Calculated properties

We ran PBEsol on Ag<sub>2</sub>BiInSn (space group C2/m) and found that its formation energy from the elements is 0.03 eV/atom.
When MnTe<sub>4</sub>Zr (space group P-3m1) is calculated with HSE06, the largest single-site spin moment (m<sub>max</sub>) is 3.970 μB.
We ran rigid-ion Morse (force field) on NiAs-type BaO (-2.4% biaxial strain in the (11-20) plane) and found that its average volume per atom is 20.4 A^3/atom.
When S<sub>3</sub>Se<sub>3</sub>Sn<sub>2</sub>Ta (space group P3m1) (on the lattice of TaPt2S3Se3) is calculated with LDA, the calculated energy gap is 0.00 eV.
We ran TM on Mo<sub>4</sub>V (space group I4/m) and found that its calculated energy gap is 0.00 eV.
When Ag<sub>3</sub>Pd<sub>5</sub> (space group C2/m) (C2/m order with 54% unlike pairs) is calculated with MACE-MPA-0 (machine-learned potential), the formation energy from the elements is -0.02 eV/atom.
We ran PET-OMat-S (machine-learned potential) on NiPt<sub>2</sub>W<sub>3</sub> (space group P4/mmm) (remark: without LO-TO splitting) and found that its highest phonon wavenumber at q = 0 (without LO–TO splitting) is 203 cm^-1.
We ran PET-OMat-S (machine-learned potential) on Al<sub>4</sub>InRhSc (space group P4/mmm) and found that its formation energy from the elements is -0.57 eV/atom.